Calculated properties

Formula  Case  Method  Remark  Result
aqueous oxidation of the Ge-Ge bond of Ge(OGeH3)2(GeH3)-GeH3 (a cluster model of germanium under its native oxide) by peracetic acid  3 further explicit waters, etchant at 1 mol/L, multistep oxidation  ωB97M-V/SMD//B3LYP-D4  this method missed its lab check  electronic energy ΔE of the prereaction complex referenced to the free reactants -54.9 kJ mol⁻¹; electronic energy of TS1 (Ge–O bond formation and 4 H transfers) relative to the separated reactants 14.2 kJ mol⁻¹; relative electronic energy of the adduct intermediate (separated reactants set to zero) -40.3 kJ mol⁻¹; product complex (PC) electronic energy relative to infinitely separated reactants -441.2 kJ mol⁻¹
Si(CH₃)(OH)₂–OSiH₃ + HF (aqueous Si–O cleavage, low-k organosilicate cluster model)  6 further explicit waters, etchant at 1 mol/L, associative path  ωB97M-V/SMD//B3LYP-D4  this method missed its lab check  electronic energy ΔE of the prereaction complex referenced to the free reactants -51.4 kJ mol⁻¹; ΔE_elec of TS1 (Si-F formation) vs. separated reactants -11.2 kJ mol⁻¹; relative electronic energy of the adduct intermediate (separated reactants set to zero) -27.5 kJ mol⁻¹; electronic energy of TS2 (Si-O bond cleavage and H transfer) relative to the separated reactants -19.5 kJ mol⁻¹; product complex (PC) electronic energy relative to infinitely separated reactants -62.1 kJ mol⁻¹
hydrolysis of the Ge-Ge bond in Ge(GeH₃)(OH)F-GeH₃ (a cluster model of germanium) in aqueous solution  3 further explicit waters, in pure water, associative path  ωB97M-V/SMD//B3LYP-D4  this method missed its lab check  electronic energy ΔE of the prereaction complex referenced to the free reactants -34.9 kJ mol⁻¹; electronic energy of TS1 (Ge–O bond formation and 2 H transfers) relative to the separated reactants 26.3 kJ mol⁻¹; first-intermediate (adduct) electronic energy relative to the free reactants 14.3 kJ mol⁻¹; TS2 electronic energy referenced to the free reactants (Ge-Ge bond-breaking step) 90.2 kJ mol⁻¹; E_el(INT2, bond cleaved, new group on the center) − E_el(separated reactants) 86.9 kJ mol⁻¹; electronic energy of TS3 (H transfer) relative to the separated reactants 91.1 kJ mol⁻¹
the aqueous cleavage of the Si-C bond of Si(OH)3-CH3 (a cluster model of a low-k organosilicate) by OH⁻  4 further explicit waters, etchant at 1 mol/L, associative path  ωB97M-V/SMD//B3LYP-D4  this method missed its lab check  electronic energy ΔE of the prereaction complex referenced to the free reactants -79.2 kJ mol⁻¹; ΔE_elec of TS1 (Si-O formation) vs. separated reactants -22.9 kJ mol⁻¹; relative electronic energy of the adduct intermediate (separated reactants set to zero) -49.3 kJ mol⁻¹; electronic energy of TS2 (Si-C bond cleavage and H transfer) relative to the separated reactants 56.1 kJ mol⁻¹; product complex (PC) electronic energy relative to infinitely separated reactants -163.4 kJ mol⁻¹
the aqueous cleavage of the Si-O bond of Si(OH)3-OB(OH)2 (a cluster model of borosilicate glass) by H2PO4⁻  3 further explicit waters, etchant at 1 mol/L, associative path  ωB97M-V/SMD//B3LYP-D4  this method missed its lab check  electronic energy ΔE of the prereaction complex referenced to the free reactants -65.4 kJ mol⁻¹; ΔE_elec of TS1 (Si-O formation) vs. separated reactants -39.6 kJ mol⁻¹; relative electronic energy of the adduct intermediate (separated reactants set to zero) -44.5 kJ mol⁻¹; electronic energy of TS2 (Si-O bond cleavage and H transfer) relative to the separated reactants -13.0 kJ mol⁻¹; product complex (PC) electronic energy relative to infinitely separated reactants -65.9 kJ mol⁻¹
aqueous HF attack on the Si-H bond of Si(SiH₃)(OH)₂-H, a cluster model of silicon, in the presence of H₃O⁺  3 further explicit waters, etchant at 1 mol/L, its parts already together, associative path  ωB97M-V/SMD//B3LYP-D4  this method missed its lab check  electronic energy ΔE of the prereaction complex referenced to the free reactants -36.1 kJ mol⁻¹; electronic energy of TS1 (Si–F bond formation and 3 H transfers) relative to the separated reactants -14.0 kJ mol⁻¹; relative electronic energy of the adduct intermediate (separated reactants set to zero) -65.7 kJ mol⁻¹; electronic energy of the second transition state relative to the separated reactants (Si-H breaks and 2 H transfers) 9.8 kJ/mol; product complex (PC) electronic energy relative to infinitely separated reactants -132.6 kJ mol⁻¹
reaction of HF with ScCl₂(H₂O)–OSc(OH)₂(H₂O) (model compound for Sc₂O₃) that cleaves the Sc–O linkage in aqueous solution  3 further explicit waters, etchant at 1 mol/L, a path on which the metal first binds the new group  ωB97M-V/SMD//B3LYP-D4  this method missed its lab check; includes the metal's uptake of water; the metal may hold too few waters; forms with a further bridge, which can be much lower, were left out  electronic energy ΔE of the prereaction complex referenced to the free reactants -187.1 kJ mol⁻¹; ΔE_elec of TS1 (Sc-F formation) vs. separated reactants -169.9 kJ mol⁻¹; ΔE_elec (separated reactants → INT, bond intact, new metal-bound group other than H2O) -227.9 kJ mol⁻¹; electronic energy ΔE of the second TS (rupture of the Sc–O bond) measured from the separated reactants -169.2 kJ mol⁻¹; product complex (PC) electronic energy relative to infinitely separated reactants -179.5 kJ mol⁻¹
HCl-induced In–O bond scission in In(OH)₂(H₂O)-OSi(OH)₃ (a cluster representing indium silicate) in water  3 further explicit waters, etchant at 1 mol/L, its parts already together, a path on which the metal first binds the new group  ωB97M-V/SMD//B3LYP-D4  this method missed its lab check; includes the metal's uptake of water; the metal may hold too few waters; forms with a further bridge, which can be much lower, were left out  electronic energy ΔE of the prereaction complex referenced to the free reactants -150.4 kJ mol⁻¹; ΔE_elec of TS1 (In-Cl formation) vs. separated reactants -131.6 kJ mol⁻¹; electronic energy ΔE of intermediate 1 (bond unbroken, new ligand other than H₂O on the metal centre) with respect to the free reactants -168.8 kJ mol⁻¹; electronic energy ΔE of the second TS (transfer of 2 H) measured from the separated reactants -125.9 kJ mol⁻¹; electronic energy of the second intermediate (bond intact, new non-water ligand on the metal) relative to separated reactants -147.7 kJ mol⁻¹; electronic energy of TS3 (In-O bond cleavage) relative to the separated reactants -137.0 kJ mol⁻¹
aqueous Si–N bond cleavage in Si(NH₂)(OH)₂-NHSiH₃ (Si3N4 cluster model) by H2O with the assistance of NH₃  3 further explicit waters, etchant at 1 mol/L, associative path  ωB97M-V/SMD//B3LYP-D4  this method missed its lab check  electronic energy ΔE of the prereaction complex referenced to the free reactants -47.0 kJ mol⁻¹; E_el(TS1) − E_el(separated reactants) for Si–O bond formation with H transfer -12.6 kJ mol⁻¹; first-intermediate (adduct) electronic energy relative to the free reactants -49.6 kJ mol⁻¹; electronic energy of the hydrogen-transfer transition state (TS2) referenced to the infinitely separated reactants -48.4 kJ mol⁻¹; electronic energy of the second intermediate (adduct) relative to the isolated reactants -74.2 kJ mol⁻¹; electronic energy of TS3 (H transfer) relative to the separated reactants -24.8 kJ mol⁻¹
H₃PO₄-assisted hydrolysis of the Ge–Ge bond in the germanium cluster model Ge(OH)₃-GeH₃ in aqueous solution  3 further explicit waters, etchant at 1 mol/L, associative path  ωB97M-V/SMD//B3LYP-D4  this method missed its lab check  electronic energy ΔE of the prereaction complex referenced to the free reactants -49.9 kJ mol⁻¹; E_el(TS1) − E_el(separated reactants) for Ge–O bond formation with H transfer -25.1 kJ mol⁻¹; first-intermediate (adduct) electronic energy relative to the free reactants -27.9 kJ mol⁻¹; second-TS electronic energy referenced to the separated reactants, Ge-O forms and H transfer 38.0 kJ mol⁻¹; electronic energy of the second intermediate (adduct) relative to the isolated reactants 25.0 kJ mol⁻¹; electronic energy of TS3 (Ge-O bond cleavage) relative to the separated reactants 43.8 kJ mol⁻¹
the aqueous cleavage of the Si-Si bond of SiF3-SiF3 (a cluster model of silicon) by water  3 further explicit waters, in pure water, associative path  ωB97M-V/SMD//B3LYP-D4  this method missed its lab check  electronic energy ΔE of the prereaction complex referenced to the free reactants -60.4 kJ mol⁻¹; electronic energy of the first transition state relative to the separated reactants (2 Si-O bonds form) -49.0 kJ/mol; first-intermediate (adduct) electronic energy relative to the free reactants -92.5 kJ mol⁻¹; electronic energy of TS2 (Si-O bond cleavage and H transfer) relative to the separated reactants -67.2 kJ mol⁻¹; electronic energy of the second intermediate (adduct) relative to the isolated reactants -84.7 kJ mol⁻¹; electronic energy of the third transition state relative to the separated reactants (Si-Si breaks) -35.5 kJ/mol
Ge–N bond cleavage in GeF₃-NHGe(OH)₃ (a cluster model of an oxidized germanium nitride surface) by OH⁻ in aqueous solution  3 further explicit waters, etchant at 1 mol/L, associative path  ωB97M-V/SMD//B3LYP-D4  this method missed its lab check  electronic energy ΔE of the prereaction complex referenced to the free reactants -90.1 kJ mol⁻¹; first-intermediate (adduct) electronic energy relative to the free reactants -131.7 kJ mol⁻¹; electronic energy ΔE of the second TS (transfer of 2 H) measured from the separated reactants -121.4 kJ mol⁻¹; electronic energy of the second intermediate (adduct) relative to the isolated reactants -202.7 kJ mol⁻¹; ΔE_el(TS3, Ge–O formation) vs. separated reactants -174.0 kJ mol⁻¹; electronic energy of the third intermediate (an adduct) with respect to the isolated reactants -183.4 kJ mol⁻¹
Ge–N bond cleavage in GeF₃-NH₂ (a cluster model of the oxidized germanium nitride surface) by F⁻ in aqueous solution  3 further explicit waters, etchant at 1 mol/L, associative path  ωB97M-V/SMD//B3LYP-D4  this method missed its lab check  electronic energy ΔE of the prereaction complex referenced to the free reactants -31.0 kJ mol⁻¹; first-intermediate (adduct) electronic energy relative to the free reactants -79.7 kJ mol⁻¹; electronic energy ΔE of the second TS (transfer of 2 H) measured from the separated reactants -59.0 kJ mol⁻¹; electronic energy of the second intermediate (adduct) relative to the isolated reactants -103.8 kJ mol⁻¹; TS3 electronic energy relative to the sum of the isolated reactant energies (2-fold H transfer) -87.4 kJ mol⁻¹; electronic energy of the third intermediate (an adduct) with respect to the isolated reactants -128.3 kJ mol⁻¹
the aqueous cleavage of the Ge-O bond of GeH3-OH by acid hydrolysis with H3O⁺  3 further explicit waters, etchant at 1 mol/L, associative path  ωB97M-V/SMD//B3LYP-D4  this method missed its lab check  electronic energy ΔE of the prereaction complex referenced to the free reactants -34.0 kJ mol⁻¹; E_el(TS1) − E_el(separated reactants) for Ge–O bond formation with H transfer -15.1 kJ mol⁻¹; relative electronic energy of the adduct intermediate (separated reactants set to zero) -39.9 kJ mol⁻¹; electronic energy of TS2 (Ge-O bond cleavage and H transfer) relative to the separated reactants -15.2 kJ mol⁻¹; product complex (PC) electronic energy relative to infinitely separated reactants -33.2 kJ mol⁻¹
HF₂⁻-induced Si–C bond scission in Si(OH)₃–CH₃ (low-k OSG cluster model) in aqueous solution  no further explicit waters, etchant at 1 mol/L, associative path  ωB97M-V/SMD//B3LYP-D4  this method missed its lab check; with so few waters the separated reactants lie too high, so the etchant seems too reactive  electronic energy ΔE of the prereaction complex referenced to the free reactants -43.9 kJ mol⁻¹; ΔE_elec of TS1 (Si-F formation) vs. separated reactants 8.4 kJ mol⁻¹; relative electronic energy of the adduct intermediate (separated reactants set to zero) -22.8 kJ mol⁻¹; electronic energy of TS2 (Si-C bond cleavage and H transfer) relative to the separated reactants 90.8 kJ mol⁻¹; product complex (PC) electronic energy relative to infinitely separated reactants -163.2 kJ mol⁻¹
hydrolytic Si–N scission by the acid H₃O⁺(aq) in a SiF₃-NHSi(OH)₃ cluster representing silicon nitride  3 further explicit waters, etchant at 1 mol/L, associative path  ωB97M-V/SMD//B3LYP-D4  this method missed its lab check  electronic energy ΔE of the prereaction complex referenced to the free reactants -41.6 kJ mol⁻¹; ΔE_elec of TS1 (Si-O formation) vs. separated reactants -31.6 kJ mol⁻¹; first-intermediate (adduct) electronic energy relative to the free reactants -39.5 kJ mol⁻¹; electronic energy of the hydrogen-transfer transition state (TS2) referenced to the infinitely separated reactants -18.1 kJ mol⁻¹; electronic energy of the second intermediate (adduct) relative to the isolated reactants -31.4 kJ mol⁻¹; electronic energy of TS3 (H transfer) relative to the separated reactants -21.2 kJ mol⁻¹